Within N12, Au3InSb2 (space group Cmcm) (+2% uniaxial strain along [100]) is found to have a mean density of states in a window of roughly ±0.4 eV centred on EF of 0.374 states/eV per atom.
Ti6O (space group P-31c, trigonal) was studied in BLYP, where its mean density of states in a window of roughly ±0.4 eV centred on EF equals 0.882 states/eV per atom.
Sc3Ca2O6 (space group C2/m, monoclinic) was studied in LDA, where its mean density of states in a window of roughly ±0.4 eV centred on EF equals 0.257 states/eV per atom.
Al3NiPt2Zr2Hf (space group Cm, monoclinic) was studied in HSE, where its mean density of states in a window of roughly ±0.4 eV centred on EF equals 0.325 states/eV per atom.
Ti2TaNbNi2Ga10 (space group I4/mmm) (on the lattice of Ti2TaNbNi2Al10) was studied in HSE, where its mean density of states in a window of roughly ±0.4 eV centred on EF equals 0.504 states/eV per atom.
Within r²SCAN, Y4GeSe3 (space group P2/c) is found to have a mean density of states in a window of roughly ±0.4 eV centred on EF of 0.338 states/eV per atom.
CuFeAg2As2O8 (space group P-4, tetragonal) was studied in GGA-PBEsol (remark: doubtful), where its mean density of states in a window of roughly ±0.4 eV centred on EF equals 0.246 states/eV per atom and its spin polarization P close to the Fermi level equals -75.61 %.
Within WC, MgCdCu3Sn (space group P63mc) is found to have a mean density of states in a window of roughly ±0.4 eV centred on EF of 0.222 states/eV per atom.